First-principles data

compound & space group & case & functional & result \\
\hline
Y2GeTe4 & R-3m & - & r²SCAN+D4 & formation energy -1.1 eV per atom \\
Pt5Cd3 & I4/mmm & - & r2SCAN meta-GGA & formation energy -0.3 eV per atom \\
Ca3Gd9Al13Si7O44N4 & C2 & - & r²SCAN+U ΔSCF, scaled to measurement & energy of Ce³⁺'s lowest 4f-5d absorption 1.85 eV \\
Mg14Pt16Tl3 & P4/mmm & (001) surface & RPBE & adsorption energy of H by RPBE 0.07 eV \\
Cu2CdSn3S8 & R-3m & nonmagnetic calculation & r2SCAN meta-GGA & density 4.61 g/cm³; cohesive energy 3.52 eV/atom \\
Pd2ZnPb2 & Cmce & - & r²SCAN+rVV10 & volume 20 Å³ per atom \\
Zr3N2S2 & R-3m & - & r²SCAN+D4 & shear modulus 48 GPa; Young's modulus 118 GPa \\
Rb2PaTaO6 & Fm-3m & - & r2SCAN meta-GGA & magnetic moment 0.0 μB per atom \\